First-principles data

triclinic Rb2SbCl3F2 [P-1] by r²SCAN+rVV10 => single-crystal elastic constant C11 30.1 GPa, single-crystal elastic constant C12 15.0 GPa, single-crystal elastic constant C13 16.6 GPa, single-crystal elastic constant C22 29.3 GPa, single-crystal elastic constant C23 16.9 GPa, single-crystal elastic constant C33 37.4 GPa
Sc4CNSe2 [P2/m] by r2SCAN => single-crystal elastic constant C11 247 GPa, single-crystal elastic constant C12 71.5 GPa, single-crystal elastic constant C13 66.9 GPa, single-crystal elastic constant C22 248 GPa, single-crystal elastic constant C23 67.8 GPa, single-crystal elastic constant C33 248 GPa
tetragonal BaRh4P2 [P42/mnm] by r2SCAN => single-crystal elastic constant C11 167 GPa, single-crystal elastic constant C12 143 GPa, single-crystal elastic constant C13 135 GPa, single-crystal elastic constant C33 261 GPa, single-crystal elastic constant C44 66.9 GPa, single-crystal elastic constant C66 91.3 GPa
orthorhombic Pt6Zn5Al [Immm] by r2SCAN => single-crystal elastic constant C11 289 GPa, single-crystal elastic constant C12 159 GPa, single-crystal elastic constant C13 163 GPa, single-crystal elastic constant C22 259 GPa, single-crystal elastic constant C23 161 GPa, single-crystal elastic constant C33 288 GPa
LaYAg2Sn2 [P3m1] by r2SCAN => single-crystal elastic constant C11 140 GPa, single-crystal elastic constant C12 62.2 GPa, single-crystal elastic constant C13 42.0 GPa, single-crystal elastic constant C33 95.4 GPa, single-crystal elastic constant C44 48.2 GPa, single-crystal elastic constant C14 2.4 GPa
orthorhombic YAgS2 [Pnma] by r2SCAN => single-crystal elastic constant C44 19.1 GPa, single-crystal elastic constant C55 32.2 GPa, single-crystal elastic constant C66 25.4 GPa
SrIrTeO6 [P-31c] by r2SCAN => single-crystal elastic constant C11 228 GPa, single-crystal elastic constant C12 121 GPa, single-crystal elastic constant C13 60.1 GPa, single-crystal elastic constant C33 108 GPa, single-crystal elastic constant C44 42.4 GPa, single-crystal elastic constant C15 14.2 GPa
cubic Zr4Fe2N [Fd-3m] by r2SCAN => single-crystal elastic constant C11 238 GPa, single-crystal elastic constant C12 83.1 GPa, single-crystal elastic constant C44 64.5 GPa
Zr4O5N2 [P1] by r2SCAN => single-crystal elastic constant C11 353 GPa, single-crystal elastic constant C12 166 GPa, single-crystal elastic constant C13 162 GPa, single-crystal elastic constant C22 366 GPa, single-crystal elastic constant C23 142 GPa, single-crystal elastic constant C33 368 GPa
BaSr2Ge3O9 [P-1] by r2SCAN => single-crystal elastic constant C45 0.3 GPa, single-crystal elastic constant C46 -0.6 GPa, single-crystal elastic constant C56 -4.9 GPa
monoclinic Sr2CoGa6 [C2/m] by r2SCAN => single-crystal elastic constant C11 51.4 GPa, single-crystal elastic constant C12 17.2 GPa, single-crystal elastic constant C13 36.7 GPa, single-crystal elastic constant C22 112 GPa, single-crystal elastic constant C23 46.6 GPa, single-crystal elastic constant C33 81.0 GPa
CsCl-type ThBi by r²SCAN+rVV10 => single-crystal elastic constant C11 142 GPa, single-crystal elastic constant C12 43.5 GPa, single-crystal elastic constant C44 31.6 GPa
PbBe2(PO4)2 [P21/c] by r2SCAN => single-crystal elastic constant C11 166 GPa, single-crystal elastic constant C12 71.0 GPa, single-crystal elastic constant C13 70.0 GPa, single-crystal elastic constant C22 176 GPa, single-crystal elastic constant C23 37.6 GPa, single-crystal elastic constant C33 74.6 GPa
tetragonal LaPt2GaSi [P4/nmm] by r2SCAN => single-crystal elastic constant C11 209 GPa, single-crystal elastic constant C12 88.1 GPa, single-crystal elastic constant C13 121 GPa, single-crystal elastic constant C33 201 GPa, single-crystal elastic constant C44 62.3 GPa, single-crystal elastic constant C66 14.6 GPa
monoclinic C7H5Cl2O2Re [P21/m] by r²SCAN+rVV10 => single-crystal elastic constant C11 22.8 GPa, single-crystal elastic constant C12 5.0 GPa, single-crystal elastic constant C13 8.8 GPa, single-crystal elastic constant C22 26.6 GPa, single-crystal elastic constant C23 4.3 GPa, single-crystal elastic constant C33 26.5 GPa
orthorhombic C3H9Cl3MnN2O2 [Pca21] by r²SCAN+U+rVV10 => single-crystal elastic constant C11 31.3 GPa, single-crystal elastic constant C12 13.2 GPa, single-crystal elastic constant C13 12.4 GPa, single-crystal elastic constant C22 31.1 GPa, single-crystal elastic constant C23 12.9 GPa, single-crystal elastic constant C33 40.2 GPa
monoclinic La6P2Te3Se [C2/m] by r²SCAN+rVV10 => single-crystal elastic constant C11 154 GPa, single-crystal elastic constant C12 21.4 GPa, single-crystal elastic constant C13 28.9 GPa, single-crystal elastic constant C22 115 GPa, single-crystal elastic constant C23 65.6 GPa, single-crystal elastic constant C33 108 GPa
tetragonal Sr2ZnSi2O7 [P-421m] by r2SCAN => single-crystal elastic constant C11 164 GPa, single-crystal elastic constant C12 78.6 GPa, single-crystal elastic constant C13 61.1 GPa, single-crystal elastic constant C33 153 GPa, single-crystal elastic constant C44 43.4 GPa, single-crystal elastic constant C66 57.4 GPa
triclinic UH12C8O6 [P-1] by r²SCAN+rVV10 => single-crystal elastic constant C11 75.4 GPa, single-crystal elastic constant C12 12.9 GPa, single-crystal elastic constant C13 17.8 GPa, single-crystal elastic constant C22 73.5 GPa, single-crystal elastic constant C23 69.4 GPa, single-crystal elastic constant C33 91.3 GPa
hexagonal Zr3NiRhIrAl3 [P-6] by r2SCAN => single-crystal elastic constant C11 244 GPa, single-crystal elastic constant C12 95.7 GPa, single-crystal elastic constant C13 144 GPa, single-crystal elastic constant C33 194 GPa, single-crystal elastic constant C44 95.7 GPa
monoclinic Ag2Zn2TeO6 [C2/m] by r2SCAN => single-crystal elastic constant C11 164 GPa, single-crystal elastic constant C12 74.5 GPa, single-crystal elastic constant C13 15.8 GPa, single-crystal elastic constant C22 182 GPa, single-crystal elastic constant C23 38.6 GPa, single-crystal elastic constant C33 206 GPa
Rh3InPbS2 [R-3m] by r2SCAN => single-crystal elastic constant C11 194 GPa, single-crystal elastic constant C12 78.2 GPa, single-crystal elastic constant C13 64.0 GPa, single-crystal elastic constant C33 151 GPa, single-crystal elastic constant C44 50.1 GPa, single-crystal elastic constant C14 -5.3 GPa
tetragonal Y5Ru2Bi [I4/mcm] by r2SCAN => single-crystal elastic constant C11 99.2 GPa, single-crystal elastic constant C12 52.4 GPa, single-crystal elastic constant C13 46.6 GPa, single-crystal elastic constant C33 64.3 GPa, single-crystal elastic constant C44 26.2 GPa, single-crystal elastic constant C66 27.3 GPa
monoclinic RbCe(SO4)2·H2O [P21/c] by r²SCAN+U => single-crystal elastic constant C46 5.0 GPa
cubic NiHg [Pm-3m] by r2SCAN => single-crystal elastic constant C11 147 GPa, single-crystal elastic constant C12 139 GPa, single-crystal elastic constant C44 69.7 GPa
monoclinic Cu2CdSiSe3S [Cm] by r2SCAN => single-crystal elastic constant C46 -0.6 GPa
orthorhombic TiVCr [Imma] by r2SCAN => single-crystal elastic constant C44 56.9 GPa, single-crystal elastic constant C55 24.0 GPa, single-crystal elastic constant C66 45.2 GPa
orthorhombic SrNiPdO4 [Imma] by r²SCAN+U (remark: elastically unstable) => single-crystal elastic constant C44 43.4 GPa, single-crystal elastic constant C55 40.5 GPa, single-crystal elastic constant C66 -9.7 GPa
C5H15NO7P2 [P-1] by r²SCAN+rVV10 => single-crystal elastic constant C11 29.2 GPa, single-crystal elastic constant C12 9.6 GPa, single-crystal elastic constant C13 17.5 GPa, single-crystal elastic constant C22 44.6 GPa, single-crystal elastic constant C23 17.0 GPa, single-crystal elastic constant C33 38.4 GPa
monoclinic Co7(TeO3)4Br6 [C2/c] by r²SCAN+U => single-crystal elastic constant C46 -7.2 GPa
Mg2Si [P4/nmm] by r2SCAN => single-crystal elastic constant C11 92.7 GPa, single-crystal elastic constant C12 33.2 GPa, single-crystal elastic constant C13 31.4 GPa, single-crystal elastic constant C33 142 GPa, single-crystal elastic constant C44 37.5 GPa, single-crystal elastic constant C66 20.0 GPa
monoclinic CoPt3Ge4 [Pm] by r2SCAN => single-crystal elastic constant C11 256 GPa, single-crystal elastic constant C12 128 GPa, single-crystal elastic constant C13 111 GPa, single-crystal elastic constant C22 226 GPa, single-crystal elastic constant C23 105 GPa, single-crystal elastic constant C33 213 GPa